According to PBEsol, TaNb2Ge2 (space group P4/mbm) has a volume of 16.3 Å³/atom.
According to WC, Hf2Zr2GaSi (space group C2) (remark: doubtful: it includes the strain energy of another functional's geometry) has an energy of mixing from Zr4GaSi and Hf4GaSi in the I422 structure of 2.006 meV/atom.